First-principles data

When gaseous [SbI3]2 is calculated with PBE0-D3(BJ), the shortest Sb–I bond distance between the central atom and a ligand is 2.724 Å, the max. Sb-I bond length (central atom to ligand) is 2.756 Å, the partial charge on the central Sb from IAO population analysis is 0.59 e, the Q_Bader of the central Sb is 1.02 e and the internuclear distance between the central atoms is 4.258 Å.